Simulation summary

crystal & case & functional & remark & result \\
\hline
reaction Ti(CH3CH(CH3)O)4* → Ti(CH3CH(CH3)O)3(CH3C(CH3)O)* + H* on Al-terminated γ-TiAl(110) & - & rev-vdW-DF2 & this method missed its lab check & transition-state energy relative to the adsorbed reactant 1.63 eV; apparent activation energy relative to the gas-phase reactant -1.66 eV \\
gas-phase reaction Co(Me-amd)3 → Co(Me-amd)2 + Me-amd & Me-amd: N,N'-dimethylacetamidinato & a collision-limit estimate on PBE0-D3(BJ) & not checked against measurements; the functionals disagree widely; a ground state's spin is unsure & log10 k∞ (s⁻¹), upper bound, 200 °C 4.4; log10 k∞ (s⁻¹), upper bound, 300 °C 7.5; log10 k∞ (s⁻¹), upper bound, 400 °C 9.7 \\
bare (10-10) surface of wurtzite ZnO & reaction Zn* + SiCl4(g) → [1 Si in Zn's place, with 2 Cl adsorbed]* + ZnCl2(g) at a top Zn atom (originally bonded to 3 O), cell area 1.34 nm² & rev-vdW-DF2//r²SCAN+rVV10 & not checked against measurements & ΔE of the conversion reaction -2.88 eV \\
isolated neutral Be–Sr atom pair & ΔE = E_pair − ΣE_atom, lowest electronic state identified & scalar-relativistic CCSD(T) & not checked against measurements & interaction potential at an internuclear distance of 0.8 Å 96.13 eV; interaction potential at an internuclear distance of 0.9 Å 64.77 eV; interaction potential at an internuclear distance of 1 Å 43.84 eV; interaction potential at an internuclear distance of 1.1 Å 29.98 eV; interaction potential at an internuclear distance of 2.2 Å 2.132 eV; interaction potential at an internuclear distance of 2.4 Å 1.383 eV \\